When CdMgSi2As4 in I-4 is calculated with DFT (LDA), the formation enthalpy is -0.2 eV atom⁻¹.
We ran DFT (PBEsol) on Ruddlesden–Popper Ti2Sr3O7 and found that its formation enthalpy is -3.2 eV atom⁻¹.
When TiHg2Cu3 in P-3m1 is calculated with DFT (PBEsol), the formation enthalpy is 0.0 eV atom⁻¹.
We ran N12 on Cu4SnPbTe6 in Cm and found that its formation enthalpy is -0.1 eV atom⁻¹.
We ran SevenNet-l3i5 (machine-learned potential) on Mo3ZrC4 in I4/mmm and found that its formation enthalpy is -0.1 eV atom⁻¹.
We ran optB88-vdW on TiZr2N in Immm (remark: doubtful: it includes the strain energy of another functional's geometry) and found that its formation enthalpy is -1.0 eV atom⁻¹.
When PtW4 in R-3m is calculated with PET-MAD-S 1.6 (machine-learned potential), the formation enthalpy is 0.1 eV atom⁻¹.
When KAlS2 in I-4m2 is calculated with DFT (PBEsol), the formation enthalpy is -1.3 eV atom⁻¹.
We ran SCAN on MgScZr2C in P4/mmm and found that its formation enthalpy is -0.4 eV atom⁻¹.
When Al2Zn2Se5 in P-3m1 is calculated with rVV10, the formation enthalpy is -0.7 eV atom⁻¹.
We ran hybrid DFT (HSE06) on SnCdS2 in C2/m and found that its formation enthalpy is -0.5 eV atom⁻¹.
When PbZnAg2S4 in I-4 is calculated with hybrid DFT (HSE06), the formation enthalpy is -0.4 eV atom⁻¹.
We ran DFT (PBEsol) on MoW2TaAs4 in Pmm2 and found that its formation enthalpy is -0.2 eV atom⁻¹.
We ran hybrid DFT (HSE06) on VLuS4 in C2/c and found that its formation enthalpy is -1.2 eV atom⁻¹.
We ran PET-MAD-S 1.6 (machine-learned potential) on BaGa2SiN4 in I-42m and found that its formation enthalpy is -0.7 eV atom⁻¹.
We ran PET-OMAD-S (machine-learned potential) on Sn2Pd3Sc2 in R3m and found that its formation enthalpy is -0.9 eV atom⁻¹.
When GaSiO3 in P-31m is calculated with DFT (LDA) (remark: doubtful: it includes the strain energy of another functional's geometry), the formation enthalpy is -2.6 eV atom⁻¹.
We ran r2SCAN+D3(BJ)-ATM on PTaO4 in Cm and found that its formation enthalpy is -2.3 eV atom⁻¹.
We ran MACE-MPA-0 (machine-learned potential) on ZnSr2O2ClBr in I4mm and found that its formation enthalpy is -2.3 eV atom⁻¹.
We ran PET-OMAD-S (machine-learned potential) on Cu2ZnPd in Fm-3m and found that its formation enthalpy is -0.2 eV atom⁻¹.
When Bi3SbS4Te2 in Cm is calculated with PBEsol+D3 (remark: doubtful: it includes the strain energy of another functional's geometry), the formation enthalpy is -0.3 eV atom⁻¹.
When Mo5Ta in Cmmm is calculated with optPBE-vdW, the formation enthalpy is -0.1 eV atom⁻¹.
We ran hybrid DFT (HSE06) on AgY2In in P4/mmm and found that its formation enthalpy is -0.5 eV atom⁻¹.
When NiAuIn2 in R3m is calculated with PET-OMat-S (machine-learned potential), the formation enthalpy is 0.1 eV atom⁻¹.